First-principles data

Within MACE-MPA-0 (machine-learned potential), MgCdZnTe3 (P3m1, no. 156) is found to have a second-order elastic constant C44 of 11.60 GPa. Neutral antisite Sb on the Se sublattice (SbSe) (6-fold site) in BiSb3Se2Te4 (Cm, no. 8) (30-atom simulation cell, with respect to the elemental phases) was studied in SevenNet-l3i5+D3(BJ) (machine-learned potential), where its E_f equals 1.1 eV. Within DFT (PBEsol), the (100) surface of RuPb2 (P42/mnm, no. 136) (t_film = 16.8 Å) (remark: doubtful) is found to have an electronic density of states near the Fermi level (within about 0.2 eV) of 0.427 states/eV per atom. The (11-20) surface of Si2CGe (P3m1, no. 156) (t_film = 6.8 Å) was studied in PET-OMat-S (machine-learned potential), where its surface energy equals 0.4 J m-2. Within HSE06 hybrid DFT, the (11-20) surface of ordered Hg0.5Zn0.5Te (P3m1, no. 156) (t_film = 9.0 Å) is found to have a calculated Eg (direct) of 1.876 eV. Si substituting for Al in GaAlNP (R3m) (1 in 7) was studied in r2SCAN meta-GGA, where its electronic density of states near the Fermi level (within about 0.4 eV) equals 0.132 states/eV per atom. Within r2SCAN meta-GGA, the (010) surface of ordered W0.6Mo0.4 (Fmmm, no. 69) (t_film = 6.7 Å) is found to have a surface energy of 3.4 J m-2. GaP (R-3m) was studied in HSE06 hybrid DFT, where its calculated widest band gap in the vicinity of the Fermi level equals 1.413 eV and its calculated energy separation between the highest filled and lowest empty states equals 1.413 eV. Experimentally, GaP (phase not stated) has a band gap of 2.34 eV (77 K, indirect). A neutral vacant Cd site (VCd) (site 1 of 3) in ordered Cd0.75Zn0.25S (P3m1, no. 156) (32-atom simulation cell, with respect to the elemental phases) was studied in DFT (PBE) (remark: doubtful), where its E_f equals 3.9 eV. Within MACE-MPA-0 (machine-learned potential), NaSbSeTe (R3m, no. 160) is found to have a second-order elastic constant C44 of 12.84 GPa, a ν (Hill average) of 0.288, a vL (polycrystal) of 3.149 km s⁻¹, a transverse wave speed cT in a polycrystalline solid of 1.718 km s⁻¹ and a ΘD (elastic) of 184.5 K. A (001) film of Cr (about 10 Å thick, with Ni for the outermost Cr) was studied in r2SCAN meta-GGA (remark: doubtful), where its magnetic moment per atom equals 0.7 Bohr magnetons per atom. Within PET-OMat-S (machine-learned potential), substitutional Sc on the Ta site (ScTa) in ordered Ta0.5Nb0.5C (R-3m, no. 166) (1 out of 8) is found to have a substitutional energy of -0.9 eV. Within SevenNet-l3i5 (machine-learned potential), ReSnS2Te2 (Imm2, no. 44) is found to have a Voigt–Reuss–Hill shear modulus of 7.79 GPa, a VRH Young's modulus of 20.17 GPa and a ν (Hill average) of 0.294. Within DFT (PBE), Si2Ge3C3 (R3m, no. 160) is found to have a calculated density of 4.564 g cm⁻³, a ⟨dNN⟩ of 2.037 angstrom, a unit-cell parameter a of 6.810 angstrom, a c of 8.426 angstrom, a mean separation ⟨d⟩ between silicon and its 4 closest neighbors of 2.138 angstrom and a mean separation ⟨d⟩ between germanium and its 4 closest neighbors of 2.118 angstrom. A neutral H interstitial in AgCu3O2 (R-3m) (24-atom cell) was studied in revPBE+D3(BJ), where its calculated widest band gap in the vicinity of the Fermi level equals 0.588 eV and its calculated energy separation between the highest filled and lowest empty states equals 0.000 eV. A sheet of La2TeI2 (R-3m) (1 layer) was studied in r²SCAN+D3(BJ) (remark: doubtful: it includes the strain energy of another functional's geometry), where its heat of formation equals -1.9 eV atom⁻¹. The (100) surface of CrCTe (Pmn21, no. 31) (t_film = 5.1 Å) was studied in AM05, where its WF equals 4.3 eV. Within DFT (PBE), neutral Cu at an interstitial site (Cu_i) in Sr2H3I (P-3m1, no. 164) (supercell of 24 atoms) is found to have a largest host-atom relaxation distance of 0.845 angstrom. A two-dimensional (2D) nanosheet of ordered Hf0.5Zr0.5Se3 was studied in DFT (PBEsol), where its ⟨dNN⟩ equals 2.547 angstrom, its thickness t measured between outermost atomic centres equals 6.138 angstrom, its unit-cell parameter a equals 3.709 angstrom, its b lattice parameter equals 5.339 angstrom, its mean separation ⟨d⟩ between zirconium and its 8 closest neighbors equals 2.754 angstrom and its mean separation ⟨d⟩ between hafnium and its 8 closest neighbors equals 2.744 angstrom. The (10-10) surface of TaMoN2 (P-3m1, no. 164) (t_film = 5.0 Å) was studied in DFT (PBE) (remark: doubtful: it includes the strain energy of another functional's geometry), where its surface energy equals 1.9 J m-2. Substitutional Pb on the Al site (PbAl) (next to 10 Al and 2 Mo) in MoAl5 (C2/c, no. 15) (1 out of 30) was studied in DFT-LDA, where its electronic density of states near the Fermi level (within about 0.4 eV) equals 0.289 states/eV per atom. Within DFT (PBEsol), neutral antisite Sc on the Y sublattice (ScY) in YScInN3 (P3m1, no. 156) (24-atom simulation cell, with respect to the elemental phases) is found to have an E_f of -0.2 eV. Within DFT (PBEsol), a (001)-oriented slab of SiO2 (silicon(IV) oxide) (approx. thickness 9 Å, S instead of the outermost O) is found to have a calculated energy gap of 2.9 eV. ordered Sc0.5Al0.5N (Pmmn, no. 59) was studied in DFT-LDA, where its maximum phonon frequency at Γ (simulation cell) equals 698.0 cm^-1. The (10-10) surface of 4H-zinc monosulfide (P63mc, no. 186) (t_film = 6.7 Å) was studied in PBEsol+D3, where its electron affinity (EA) equals 3.7 eV. Experimentally, ZnS (cubic, F-43m) has an electron affinity of 3.9 eV (298 K). The (110) surface of β-trilithium antimonide (t_film = 13.9 Å) was studied in DFT (PBE), where its ionization energy equals 3.9 eV. Experimentally, Li3Sb (α, Na3As type, P63/mmc) has an ionisation energy of 3.9 eV (photoemissive threshold). A neutral vacant In site (VIn) (site 2 of 5) in In5GaN6 (P3m1, no. 156) (36-atom simulation cell, with respect to the elemental phases) was studied in revPBE+D3(BJ) (remark: doubtful: it includes the strain energy of another functional's geometry), where its E_f equals 6.5 eV. MoSSe (P63mc, no. 186) was studied in r2SCAN meta-GGA, where its me* equals 0.55 m0. Within DFT-LDA, substitutional Zn on the Ga site (ZnGa) in ordered In0.5Ga0.5Se (P-3m1, no. 164) (-1.2% biaxial strain in the (0001) plane, 1/8 doping) is found to have a calculated energy separation between the highest filled and lowest empty states of 0.000 eV. HfMoCN (P3m1, no. 156) was studied in DFT (PBE), where its bulk modulus equals 279 GPa. Within DFT (PBEsol), Li4Cl3Br (C2/m) is found to have a static εr of 13. W substituting for Nb (site 5 of 8) in Nb2CN (Pm) (1 in 16) was studied in r2SCAN meta-GGA (remark: doubtful: the cells may differ in a second way, such as a distortion that only some of them made, so their differences needn't come from the stated change), where its substitutional energy equals 1.9 eV.